{"compound": "(0001)-oriented wurtzite ZnO between short-circuited nitrogen-terminated VN(111) electrodes", "system": "8 cation planes thick, rock-salt VN strained to fit the film, abrupt single-domain model, at the interface that the polarization points toward", "method": "r2SCAN+rVV10", "remark": "not checked against measurements; an electrode reconstructed", "Zn(film)–N(electrode) contacts per unit interface area [per nm²]": 11.1, "minimum Zn(film)–N(electrode) interatomic distance d_min [Å]": 2.07, "mean contact distance between the film's zinc and the electrode's nitrogen atoms [Å]": 2.13, "Zn(film)–V(electrode) contacts per unit interface area [per nm²]": 11.1, "minimum Zn(film)–V(electrode) interatomic distance d_min [Å]": 2.86, "mean contact distance between the film's zinc and the electrode's vanadium atoms [Å]": 3.08}